Simulation summary

Task: estimate the HISS result for Ca2Ag4ZnGa3 (P-4m2).
Answer: electronic density of states near the Fermi level (within about 0.4 eV) 0.371 states/eV per atom